Computed values

r²SCAN predicts that an In atom (bonded to 5 O; 3.79 Å from the defect) at interstitial H (charge -1; as a hydroxyl; nearest metals Zn at 2.4 Å, In at 2.5 Å, In at 2.5 Å, In at 2.6 Å and Ga at 2.9 Å) in low-density amorphous structure of InGaZnO4 at 5.53 grams per cubic centimetre (remark: such values missed their lab check, which had only other elements; a learned potential made the glass; it may ionize in a larger cell; metals trap two of the electrons, and in HSE06 such forms are almost never as stable as charge +1) has a ¹¹⁵In quadrupolar coupling constant C_Q of 160 MHz and a η_Q of 0.76.

r²SCAN gives an In atom (bonded to 6 O; 3.90 Å from the defect) at an O vacancy holding two H (charge +2; as one H on metal and a hydroxyl; the missing O was bonded to 4 In and 1 Zn; nearest metals Zn at 2.0 Å, In at 2.3 Å, In at 2.6 Å, In at 2.7 Å and In at 2.8 Å) in amorphous InZnO_x (In/Zn = 5/1) (remark: such values missed their lab check, which had only other elements; a learned potential made the glass) a ¹¹⁵In quadrupolar coupling constant C_Q of -163 MHz and a η_Q of 0.29.

r²SCAN predicts that an In atom (bonded to 5 O at 2.09 to 2.15 Å) in glassy In2O3 (defect-free, melt-quenched sample 2) (remark: such values missed their lab check, which had only other elements; a learned potential made the glass) has a ¹¹⁵In quadrupolar coupling constant C_Q of 258 MHz and a η_Q of 0.63.

HSE06 on r2SCAN geometries predicts that an In atom (bonded to 5 O at 2.10 to 2.23 Å) in amorphous InZnO_x (In/Zn = 1/5) (defect-free, melt-quenched sample 2) (remark: such values missed their lab check, which had only other elements; a learned potential made the glass) has a ¹¹⁵In quadrupolar coupling constant C_Q of 177 MHz.

HSE06 on r2SCAN geometries predicts that an In atom (bonded to 5 O; to 6 O without the defect; 2.43 Å from the defect) at an O vacancy (charge +2; the missing O was bonded to 2 In, 1 Ga and 1 Zn; nearest metals Zn at 2.2 Å, Ga at 2.4 Å, In at 2.4 Å, In at 2.6 Å and Zn at 3.5 Å) in amorphous In-Ga-Zn-O (In:Ga:Zn = 2:1:1) (remark: such values missed their lab check, which had only other elements; a learned potential made the glass) has a ¹¹⁵In quadrupolar coupling constant C_Q of 164 MHz.

HSE06 on r2SCAN geometries predicts that an In atom (bonded to 6 O at 2.08 to 2.35 Å) in amorphous In-Ga-Zn-O (In:Ga:Zn = 3:1:1) (defect-free, melt-quenched sample 2) (remark: such values missed their lab check, which had only other elements; a learned potential made the glass; the sign means little, as η is near 1) has a ¹¹⁵In quadrupolar coupling constant C_Q of -220 MHz.

r²SCAN gives an In atom (bonded to 5 O and 1 H; to 6 O without the defect; 2.23 Å from the defect) at an O vacancy holding one H (charge -1; as H on metal; the missing O was bonded to 3 In and 1 Zn; nearest metals In at 2.2 Å, In at 2.2 Å, Zn at 2.3 Å, In at 2.3 Å and Ga at 3.2 Å) in amorphous In-Ga-Zn-O (In:Ga:Zn = 4:2:3) (remark: such values missed their lab check, which had only other elements; a learned potential made the glass; it may ionize in a larger cell; metals trap two of the electrons, and in HSE06 such forms are almost never as stable as charge +1) a ¹¹⁵In quadrupolar coupling constant C_Q of 263 MHz and a η_Q of 0.78.

LAK on r2SCAN geometries predicts that an In atom (bonded to 5 O; 2.57 Å from the defect) at an O vacancy (charge +2; the missing O was bonded to 4 In; nearest metals In at 2.3 Å, In at 2.3 Å, In at 2.5 Å, In at 2.6 Å and Ga at 3.7 Å) in amorphous In-Ga-Zn-O (In:Ga:Zn = 4:1:1) (remark: such values missed their lab check, which had only other elements; a learned potential made the glass) has a ¹¹⁵In quadrupolar coupling constant C_Q of 271 MHz.

LAK on r2SCAN geometries gives an In atom (bonded to 4 O; 3.65 Å from the defect) at an O vacancy (charge +2; the missing O was bonded to 1 Ga and 3 Zn; nearest metals Ga at 1.8 Å, Zn at 2.0 Å, Zn at 2.2 Å, Zn at 2.7 Å and In at 3.6 Å) in amorphous In-Ga-Zn-O (In:Ga:Zn = 2:1:2) (remark: such values missed their lab check, which had only other elements; a learned potential made the glass) a ¹¹⁵In quadrupolar coupling constant C_Q of -177 MHz.

HSE06 on r2SCAN geometries predicts that an In atom (bonded to 6 O; 2.56 Å from the defect) at interstitial H (charge -1; as a hydroxyl; nearest metals In at 2.5 Å, In at 2.6 Å, Zn at 2.6 Å, Zn at 2.7 Å and In at 2.9 Å) in amorphous In-Ga-Zn oxide (In:Ga:Zn = 5:1:6) (remark: such values missed their lab check, which had only other elements; a learned potential made the glass; it may ionize in a larger cell; metals trap two of the electrons, and in HSE06 such forms are almost never as stable as charge +1; includes a lasting rearrangement of the glass) has a ¹¹⁵In quadrupolar coupling constant C_Q of 287 MHz.

LAK on r2SCAN geometries gives an In atom (bonded to 5 O; 3.80 Å from the defect) at an O vacancy holding one H (charge +1; as H on metal; the missing O was bonded to 1 In and 3 Ga; nearest metals Ga at 1.8 Å, In at 2.0 Å, Ga at 2.5 Å, Ga at 2.7 Å and Ga at 3.0 Å) in amorphous InGaO_x (In/Ga = 1/1) (remark: such values missed their lab check, which had only other elements; a learned potential made the glass) a ¹¹⁵In quadrupolar coupling constant C_Q of -299 MHz.

r²SCAN predicts that an In atom (bonded to 5 O at 2.12 to 2.18 Å) in amorphous In-Ga-Zn-O (In:Ga:Zn = 3:1:2) (defect-free, melt-quenched sample 7) (remark: such values missed their lab check, which had only other elements; a learned potential made the glass) has a ¹¹⁵In quadrupolar coupling constant C_Q of 172 MHz and a η_Q of 0.88.

r²SCAN gives an In atom (bonded to 5 O at 2.02 to 2.28 Å) in amorphous In-Ga-Zn-O (In:Ga:Zn = 10:1:1) (defect-free, melt-quenched sample 3) (remark: such values missed their lab check, which had only other elements; a learned potential made the glass) a ¹¹⁵In quadrupolar coupling constant C_Q of -354 MHz and a η_Q of 0.55.

r²SCAN predicts that an In atom (with a share of the trapped electrons; neighbours O at 2.12, 2.14, 2.22, 2.31 and 2.52 Å; nearest metal Ga at 2.60 Å; 4.31 Å from the defect) at interstitial H (charge -1; as a hydroxyl; nearest metals Ga at 2.4 Å, In at 2.5 Å, Ga at 2.8 Å, Ga at 2.9 Å and In at 3.0 Å) in amorphous In-Ga-Zn-O (In:Ga:Zn = 1:2:1) (remark: such values missed their lab check, which had only other elements; a learned potential made the glass; it may ionize in a larger cell; metals trap two of the electrons, and in HSE06 such forms are almost never as stable as charge +1; includes a lasting rearrangement of the glass) has a ¹¹⁵In quadrupolar coupling constant C_Q of 318 MHz and a η_Q of 0.56.

HSE06 on r2SCAN geometries predicts that an In atom (bonded to 6 O at 2.17 to 2.22 Å) in amorphous In-Ga-Zn-O (In:Ga:Zn = 2:2:1) (defect-free, melt-quenched sample 7) (remark: such values missed their lab check, which had only other elements; a learned potential made the glass) has a ¹¹⁵In quadrupolar coupling constant C_Q of -59 MHz.

r²SCAN gives an In atom (bonded to 5 O; 2.59 Å from the defect) at interstitial H (charge +1; as a hydroxyl; nearest metals In at 2.4 Å, In at 2.6 Å, Ga at 2.6 Å, Ga at 2.6 Å and Zn at 2.7 Å) in amorphous In-Ga-Zn-O (In:Ga:Zn = 3:2:1) (remark: such values missed their lab check, which had only other elements; a learned potential made the glass) a ¹¹⁵In quadrupolar coupling constant C_Q of -215 MHz and a η_Q of 0.87.

r²SCAN predicts that an In atom (bonded to 5 O; 3.77 Å from the defect) at an O vacancy holding one H (charge -1; as H on metal; the missing O was bonded to 3 In and 1 Ga; nearest metals Ga at 1.6 Å, In at 2.3 Å, In at 2.6 Å, In at 3.0 Å and In at 3.6 Å) in amorphous In-Ga oxide (In:Ga = 3:1) (remark: such values missed their lab check, which had only other elements; a learned potential made the glass; it may ionize in a larger cell; metals trap two of the electrons, and in HSE06 such forms are almost never as stable as charge +1) has a ¹¹⁵In quadrupolar coupling constant C_Q of 241 MHz and a η_Q of 0.84.

LAK on r2SCAN geometries predicts that an In atom (with a share of the trapped electrons; neighbours O at 2.13, 2.24 and 2.26 Å; nearest metal Zn at 2.66 Å; 2.48 Å from the defect) at interstitial H (charge -1; as a hydroxyl; nearest metals Zn at 2.4 Å, Zn at 2.4 Å, In at 2.5 Å, In at 2.6 Å and Zn at 3.4 Å) in amorphous In-Zn oxide (In:Zn = 1:3) (remark: such values missed their lab check, which had only other elements; a learned potential made the glass; it may ionize in a larger cell; metals trap two of the electrons, and in HSE06 such forms are almost never as stable as charge +1) has a ¹¹⁵In quadrupolar coupling constant C_Q of -269 MHz and a η_Q of 0.61.

LAK on r2SCAN geometries gives an In atom (bonded to 5 O; 3.44 Å from the defect) at an O vacancy (charge +2; the missing O was bonded to 1 In and 2 Ga; nearest metals In at 1.9 Å, Ga at 2.0 Å, Ga at 2.1 Å, In at 3.3 Å and In at 3.4 Å) in amorphous In-Ga oxide (In:Ga = 1:2) (remark: such values missed their lab check, which had only other elements; a learned potential made the glass; includes a lasting rearrangement of the glass) a ¹¹⁵In quadrupolar coupling constant C_Q of -209 MHz.

HSE06 on r2SCAN geometries predicts that an In atom (bonded to 6 O; to 5 O without the defect; 3.35 Å from the defect) at an O vacancy (charge +2; the missing O was bonded to 4 In; nearest metals In at 2.3 Å, In at 2.3 Å, In at 2.3 Å, In at 2.5 Å and In at 3.3 Å) in amorphous InZnO_x (In/Zn = 1/1) (remark: such values missed their lab check, which had only other elements; a learned potential made the glass; the structure isn't a minimum in HSE06; includes a lasting rearrangement of the glass) has a ¹¹⁵In quadrupolar coupling constant C_Q of 247 MHz.

r2SCAN with semicore states predicts that an In atom (bonded to 6 O at 2.13 to 2.37 Å) in amorphous In-Ga-Zn-O (In:Ga:Zn = 5:1:3) (defect-free, melt-quenched sample 1) (remark: such values missed their lab check, which had only other elements; a learned potential made the glass) has a ¹¹⁵In quadrupolar coupling constant C_Q of 196 MHz.

HSE06 on r2SCAN geometries predicts that an In atom (bonded to 5 O; 3.96 Å from the defect) at an O vacancy (charge +2; the missing O was bonded to 1 In and 3 Zn; nearest metals In at 2.3 Å, Zn at 2.4 Å, Zn at 2.5 Å, Zn at 2.7 Å and Zn at 3.3 Å) in amorphous InZnO_x (In/Zn = 1/2) (remark: such values missed their lab check, which had only other elements; a learned potential made the glass) has a ¹¹⁵In quadrupolar coupling constant C_Q of 218 MHz.

LAK on r2SCAN geometries gives an In atom (bonded to 5 O; 3.74 Å from the defect) at an O vacancy (charge +2; the missing O was bonded to 1 In and 2 Ga; nearest metals In at 2.2 Å, Ga at 2.2 Å, Ga at 2.3 Å, In at 3.4 Å and Zn at 3.4 Å) in amorphous In-Ga-Zn oxide (In:Ga:Zn = 2:3:1) (remark: such values missed their lab check, which had only other elements; a learned potential made the glass) a ¹¹⁵In quadrupolar coupling constant C_Q of 119 MHz.

LAK on r2SCAN geometries gives an In atom (bonded to 5 O at 2.04 to 2.25 Å) in amorphous In-Ga-Zn-O (In:Ga:Zn = 1:1:2) (defect-free, melt-quenched sample 1) (remark: such values missed their lab check, which had only other elements; a learned potential made the glass; the sign means little, as η is near 1) a ¹¹⁵In quadrupolar coupling constant C_Q of -177 MHz.